Computed values

| crystal | symmetry | case | functional | remark | result |
|---|---|---|---|---|---|
| a-SiO2 terminated by OH at an areal density of 4.1 nm⁻² | - | band of the Si-O stretch of OH bonded to Si (mixed with the motion of the slab's own bonds; 2 modes per cell) at the reacting site after the step O-H* + Si(nPr)(OMe)3 → O-Si(nPr)(OMe)2* + MeOH, 1.5 nm² supercell | rev-vdW-DF2 | one small patch, and a learned potential made the glass; the product may have lower forms | mean length of the stretching bonds 1.626 Å |
| bare Si(100), with buckled dimers (p(2×2)) | - | surface Si atom (bonded to 3 Si, and to S of the adsorbate; 0.4 Å below the adsorbate-free surface's top heavy atom) beside intact adsorbed COS, coverage 0.85 per nm² | r2SCAN+rVV10 | partly dissociated, with a bond stretched by over 18% | bond length Si-Si 2.35 Å; bond length Si-S (to the adsorbate) 2.18 Å |
| bare Mo(110) slab | - | reaction [C4H9O3P]H* + MoCl5 → [C4H9O3P]MoCl4* + HCl at a full inhibitor layer of butylphosphonic acid (bound by BuPO3H2 → PC4H10O3* + ½ H2; 5.9 per nm²), 1.54 nm² supercell, gas pressure 10 Pa | transition-state theory on rev-vdW-DF2//r2SCAN+rVV10 | not checked against measurements; each molecule is taken to wait as the bound ion; from a constrained structure, not a true saddle; the adsorbed precursor is ionized, so this holds only at about one per cell; with estimated vibrations | Arrhenius activation energy of the reaction from the adsorbed state (400 °C) 5.03 eV; log10 of the rate constant of the reaction from the adsorbed state in s⁻¹ (400 °C) -25.7 |
| bare Ru(0001) slab | - | HfCl4 adsorbed on a full inhibitor layer of methanethiol (bound by MeSH → CH3S* + ½ H2; 6.3 per nm²), less one molecule per cell,, 1.57 nm² supercell, gas pressure 10 Pa | transition-state theory on rev-vdW-DF2//r2SCAN+rVV10 | not checked against measurements; with estimated vibrations | log10 of the equilibrium fractional coverage by the intact molecule, ignoring reactions (250 °C) -0.4 |
| Si–N bond scission in aqueous Si(NH2)3-NHCH3, a molecular model of SiCN, by H2O with the aid of H3PO4 | - | explicit solvation by 3 further H2O, 1 mol dm⁻³ etchant, by an associative mechanism | ωB97M-V/SMD//B3LYP-D4 | this method missed its lab check | electronic energy of the product complex relative to the separated reactants -235.9 kJ/mol |
| LiPdGa2 | #225 | at the r2SCAN equilibrium geometry | PBEsol + Boltzmann transport with a constant mean free path | not checked against measurements | transverse orbital magnetoresistance Δρ/ρ (averaged over three axes, with field times mean free path at 100 T nm) 0.88 %; transverse orbital magnetoresistance Δρ/ρ (averaged over three axes, with field times mean free path at 1000 T nm) 23 %; longitudinal orbital magnetoresistance Δρ/ρ (averaged over three axes, with field times mean free path at 100 T nm) 0.72 %; longitudinal orbital magnetoresistance Δρ/ρ (averaged over three axes, with field times mean free path at 1000 T nm) 19 % |
| rearranged bare monoclinic HfO2(001) after adsorption of 8.5 HCl/nm² | - | removal of one surface atom as H2O(g), surface unit cell of 1.05 nm² | rev-vdW-DF2//r2SCAN+rVV10 | not checked against measurements; a rebuilt layer, which a real surface needn't reach; an upper bound | removal energy (at the easiest site found, with any ligands taken from the surface) 2.15 eV |
| H_O in a-InZnO (In:Zn = 1:1) | - | - | HSE | a learned potential made the glass; not checked against measurements; only 9 of 21 sites gave a value; in r2SCAN it would probably ionise first at some sites | standard deviation over sites of the lowest single-hop barrier (charge +1, H moves among the metals) 0.50 eV |
| interstitial B atom beneath the tetragonal MoSi2(112) surface with Si termination | - | energetically most favourable site up to 2.15 Å into the slab, at 1.2 B atoms per square nanometre | RPBE on rescaled rev-vdW-DF2 geometries | the same calculation in rev-vdW-DF2 missed its lab check on pure metals | absorption energy (B taken from gaseous BH3 minus 3/2 H2, negative if exothermic) -0.28 eV; energy relative to B on the surface -0.63 eV |
| wurtzite AlN | - | chlorine interstitial (Cl_i), +1 charge state, 1 × 10²⁰ defects per cm³, at 300 K within the relaxation time approximation, excluding scattering by free carriers | r2SCAN + T-matrix and Boltzmann transport | this method missed its lab check on dopants that give free carriers; the defect's scattering is probably a little low | phonon frequency (below which 50% of the heat is carried) 2.9 THz; phonon mean free path (below which 50% of the heat is carried) 550 nm |
| aqueous equilibrium N2H6²⁺ ⇌ N2H5⁺ + H⁺ | - | ligand, in any protonation state: hydrazine | DLPNO-CCSD(T)/CBS//B3LYP-D4 plus ωB97M-V/SMD solvation with no outer waters and a literature proton hydration energy | the same calculation in ωB97M-V/SMD missed its lab check; the method's mean absolute error on like measurements is 3.2 log units | pKa at 25 °C -12.0 |
| wz-AlN with a cation-site B concentration of 4.17% | - | fully relaxed, single Al46B2N48 SQS, single domain | LDA | the same calculation in r2SCAN+rVV10 missed its lab check | piezoelectric constant d33 5.7 pm/V; piezoelectric constant d31 -2.4 pm/V; piezoelectric constant d15 -2.8 pm/V; piezoelectric constant d33,f of a clamped film (along c) 4.27 pm/V |
| Sn-doped, O-deficient polar orthorhombic Pca2_1 Hf0.5Zr0.5O2 with Sn on 6.25% of cation sites and uncompensated vacancies on 3.12% of O sites | - | fully relaxed Hf15Zr15Sn2O62 supercell, one special quasi-random structure | LDA | not checked against measurements | Hill bulk modulus 200 GPa; Hill shear modulus 102 GPa |
| Cu | #225 | W on Cu's site at the coherent twin boundary on (111) | RPBE on r2SCAN geometries | not checked against measurements | segregation energy (on the site nearest the fault plane, negative if bound) 0.071 eV; segregation energy (on the lowest site near the fault, negative if bound) -0.005 eV |
| Pca2₁ ZrO2 with 6.25% Sr on cation sites, compensated by vacancies on 3.12% of O sites | - | (001) film, in-plane biaxial strain +2%, a single quasi-random Zr30Sr2O62 configuration | LDA | not checked against measurements | mean static permittivity (at fixed strain) 27.1; static permittivity normal to the film (at fixed strain) 29.2; mean optical permittivity 5.35; static permittivity along the long axis a (at fixed strain) 23.4; static permittivity along b (at fixed strain) 28.8; static permittivity along the polar axis c (at fixed strain) 29.2 |
| CaBe2Ge2 | #129 | at the r2SCAN equilibrium geometry | PBEsol + Boltzmann transport with a constant mean free path | the same calculation in r2SCAN missed its lab check; so anisotropic that a polycrystal's value can lie far from the mean | ordinary weak-field Hall coefficient at 295 K (negative if electron-like) (field along a) 5.67 ×10⁻¹⁰ m³/C; ordinary weak-field Hall coefficient at 295 K (negative if electron-like) (field along c) 1.97 ×10⁻¹⁰ m³/C; ordinary weak-field Hall coefficient at 295 K (negative if electron-like) (averaged over directions) 4.44 ×10⁻¹⁰ m³/C |